## (101)-oriented Co4MnY surface (No. 119)
DFT-r2SCAN results
surface energy: 1.9 J/m2